| crystal | case | functional | remark | result |
|---|---|---|---|---|
| interstitially incorporated N2 molecule in amorphous InGaZnO4 prepared by melt quenching at 270 K/ps | site beside a cavity, molecular N2 when q = 0, no metal–N bond at either end, n-type limit with EF at the CBM, vs. N2 gas | HSE06 (relaxed in HSE06) | a learned potential made the glass; not checked against measurements; without dispersion; one site in one model | formation energy of the defect in the 0 charge state 0.89 eV |
| CH2C(CH)CH2 adsorbed on the Ru(0001) surface precovered with 12.6 × 10^14 O atoms/cm² | supercell area of 1.59 nm² | optB88-vdW//rev-vdW-DF2 | the same calculation in rev-vdW-DF2 missed its lab check on clean surfaces | formation energy ΔEf with respect to gaseous CH4 and H2 4.68 eV |
| CH3C(O)2CHC(CH3)O/Ir(111) | - | optB88-vdW//rev-vdW-DF2 | the same calculation in rev-vdW-DF2 missed its lab check | ΔE_form with CH4, H2O and H2 gases as the energy reference 4.64 eV |
| adsorbed CHOH on a molybdenum (110) surface already covered with 1.7 ethylbenzene molecules per square nanometer | 1.75 nm² cell, PhEt: ethylbenzene | RPBE//rev-vdW-DF2 | the same calculation in rev-vdW-DF2 missed its lab check on clean surfaces; the search may have missed a lower arrangement of the layer | ΔE_form with CH4, H2O and H2 gases as the energy reference 1.95 eV |
| atomic H on I-precovered Rh(111) (4.0 I/nm²) | supercell area of 1.01 nm² | RPBE//rev-vdW-DF2 | the same calculation in rev-vdW-DF2 missed its lab check on clean surfaces | formation energy with H2(g) as the reference state -0.22 eV; ΔE_ads relative to the clean surface (positive = weaker adsorption) 0.15 eV |
| self-trapped holes (a peroxide at charge +2) in amorphous In-Ga-Zn oxide (In:Ga:Zn = 1:1:4) | on atoms within a few Å of an O site at the top of the valence band, originally bonded to Zn at 1.90 Å, Zn at 2.00 Å, Zn at 2.04 Å, Zn at 2.05 Å, Fermi level at the conduction band minimum, against the perfect film | r2SCAN | a learned potential made the glass; not checked against measurements, and a related check on crystals missed; one site in one model; includes a lasting rearrangement of the glass; the holes would rather be in the valence band | formation energy of the defect in the +2 charge state 2.85 eV |